DFT results

| compound | case | theory | nearest-neighbor C-Te distance (charge state +1) [Å] | displacement of C from the lattice site in charge state +1 [Å] | nearest-neighbor C-Te distance (charge state 0) [Å] | displacement of C from the lattice site in charge state 0 [Å] | nearest-neighbor C-Te distance (charge state -1) [Å] | displacement of C from the lattice site in charge state -1 [Å] |
|---|---|---|---|---|---|---|---|---|
| rhombohedral Sb2Te3 | Sb-site C (C_Sb) | hybrid DFT (HSE06) | 2.06 | 1.39 | 2.08 | 1.39 | 2.08 | 1.51 |